Formula & Symmetry & Case & Functional & Remark & Result \\
\hline
Zn$_{6}$HfO$_{8}$ & Fm$\bar{3}$m, no. 225 & - & r2SCAN+D3(BJ) & - & directional harmonic mean hole mass ⟨1/m$_{h}$*⟩⁻¹ 0.862 mₑ \\
SrAg$_{3}$Ga & I4mm, no. 107 & - & r2SCAN meta-GGA & - & formation enthalpy -0.2 eV atom⁻¹ \\
Sr$_{3}$Ca$_{3}$GeO$_{8}$ & C2/m, no. 12 & +1.5% biaxial strain in the (001) plane & r2SCAN meta-GGA & - & volume 16 Å^3/atom \\
Cu$_{2}$SiS$_{3}$ & Cmc2$_{1}$, no. 36 & -1% uniaxial strain along [100] & DFT (PBEsol) & - & E(ε) − E(0) 0.581 meV atom⁻¹; uniaxial stress σ (positive in tension) -1.087 GPa \\
In$_{2}$Te & C2/m, no. 12 & - & DFT (PBEsol) & without LO-TO splitting & ω$_{max}$(Γ) 112 1/cm \\
ScPdAuSn & F-43m & on the lattice of ScPdCuSn & MS-PBEl & - & calculated energy gap 0.0 eV \\
Au$_{2}$AgGa$_{2}$ & P$\bar{3}$m1, no. 164 & - & PET-OMat-S (machine-learned potential) & without LO-TO splitting & ω$_{max}$(Γ) 175 1/cm \\
CeZrPd$_{2}$Sb$_{2}$ & P$\bar{3}$m1, no. 164 & - & DFT (PBEsol) & not the ground state & mean density of states in a window of roughly ±0.2 eV centred on E$_{F}$ 2.102 states/eV per atom; spin polarization P close to the Fermi level 72.17 %; G$_{Hill}$ 41.70 GPa; E$_{VRH}$ 110.0 GPa; second-order elastic constant C$_{11}$ 200.9 GPa; second-order elastic constant C$_{12}$ 84.67 GPa \\